Computed values

Ti2NiPd5 in I4/mmm / DFT-PBEsol / cell volume per atom: 14.0 Å³/atom
tetragonal BiMg$_4$Rb$_4$As$_3$ in I4mm / PET-OMat-S (machine-learned potential) / cell volume per atom: 31.7 Å³/atom
NaLiRa2Ag2As4 in C222 / DFT-HSE06 / cell volume per atom: 24.6 Å³/atom
orthorhombic ordered In$_{0.2}$Al$_{0.8}$As$_{0.8}$Sb$_{0.2}$ in Imm2 / PET-OMAD-S (machine-learned potential) / cell volume per atom: 25.0 Å³/atom
CuCd2GaTe3S in Cm / DFT-PBEsol / cell volume per atom: 27.9 Å³/atom
Y2Pd5SiGe in P4mm / DFT-PBEsol / cell volume per atom: 17.0 Å³/atom
cubic Al$_2$Zr$_3$O in P4$_1$32 / DFT-r2SCAN / cell volume per atom: 16.7 Å³/atom
Mg2ZrPb in P4/mmm / DFT-HSE06 / cell volume per atom: 21.9 Å³/atom
Rb2InGaAs2O in Cm / MACE-MPA-0+D3(BJ) (machine-learned potential) / cell volume per atom: 25.3 Å³/atom
Sb2TeSeBr2 in Pm / rVV10 / cell volume per atom: 32.3 Å³/atom
rhombohedral PtSrF$_6$ in R$\bar{3}$m / SevenNet-0 (machine-learned potential) / cell volume per atom: 14.0 Å³/atom
rhombohedral SnTiScNaO$_6$ in R3 / MACE-MPA-0 (machine-learned potential) / cell volume per atom: 11.8 Å³/atom
monoclinic SnAuAgSrSe$_4$ in C2 / PET-OMat-S (machine-learned potential) / cell volume per atom: 28.9 Å³/atom
orthorhombic CoY$_3$ in Pnma / MACE-MPA-0 (machine-learned potential) / cell volume per atom: 26.0 Å³/atom
tetragonal AuAgTa$_3$ in I4mm / DFT-HSE06 / cell volume per atom: 17.6 Å³/atom
LiVOsPb in F-43m / DFT-PBEsol / cell volume per atom: 15.3 Å³/atom